DFT results

When the reaction Ge-Se + H2S → Ge-SH + H-Se of one molecule with one Ge-Se bond in GeSe2 with an amorphous structure (TS for attack on Ge with 4 Se ligands, at one bond of length 2.4 Å selected for a low transition state, leaving Se attached to 2 Ge at 81° relative to the bond) is calculated with r²SCAN+rVV10 (remark: a learned potential made the glass), the atoms-in-molecules (AIM) charge on the Ge undergoing attack is 1.03 e, the AIM charge on the departing selenium atom is -0.60 e, the net atomic charge of the molecule's S from Bader analysis is -0.12 e and the atoms-in-molecules (AIM) net charge of the transferred hydrogen is 0.19 e.